DFT results

[r2SCAN+rVV10] BaLa3Ga4 (Pmmm, #47): ΔE_f = -0.61 eV/atom
[DFT (r2SCAN)] MgSi2O5 (C2/c, #15): bulk modulus B = 102 GPa
[r2SCAN+rVV10] LuAcS3 (Cmcm, #63): total magnetic moment per atom = 0.00 μB/atom
[DFT-PBEsol] Ti24Ge5N21 (P-3m1, #164): ΔE_f = -1.69 eV/atom
[DFT (r2SCAN)] Cd7(BO3)4 (P21/c, #14): density = 5.79 g/cm^3, E_hull (compound itself excluded from the hull) = 31 meV atom⁻¹, atomisation energy per atom = 4.69 eV/atom
[DFT-PBEsol] Zr11N12 (P-3m1, #164): bulk modulus B = 247 GPa
[the study of doping limits (r2SCAN, against HSE06's band edges)] Cu5Sc3In2O10 (C2221, #20): p-type pinning energy relative to the VBM = -0.31 eV
[DFT (r2SCAN)] half-Heusler MgCuSb, point defect H(i): E_bind (single H interstitial) = -1.52 eV, volume change on inserting one H atom = 8.6 Å3, Δμ_tot of the cell upon incorporation of a single H atom = 0.00 μB
[DFT (r2SCAN)] CoOs2Au3Al4 (P4/nmm, #129): density = 13.19 g/cm^3, E_hull (compound itself excluded from the hull) = 19 meV atom⁻¹, atomisation energy per atom = 4.93 eV/atom, DOS at E_F = 0.29 per eV per atom
[DFT (r2SCAN)] Ru2TiSi (Fm-3m): ΔE_f = -0.97 eV/atom
[r2SCAN+rVV10] GaOF (Pnma): bulk modulus B = 121 GPa
[DFT (r2SCAN)] BiZnAsO6 (P-31c, #163), point defect Vac(Zn)^×, Zn-rich: defect formation energy = 6.11 eV